First-principles data

At the HSE06 hybrid DFT level, PtFeCo6 (Cmmm) shows a calculated VBM–CBM gap of 0.0 eV.
At the HSE06 hybrid DFT level, Mn2Na3AsO6 (C2/m, no. 12) shows a calculated VBM–CBM gap of 2.6 eV.
According to HSE06 hybrid DFT, Ru2NbTi3 (P4/mmm, no. 123) has a calculated VBM–CBM gap of 0.0 eV.
At the r2SCAN+D3(BJ) level, AsSe (P21/c, no. 14) ([010] axis strained by +2%, remaining dimensions unchanged) shows a calculated VBM–CBM gap of 1.4 eV. Measurements on unstrained AsSe (amorphous) find an optical gap of 2.0 eV (approximate).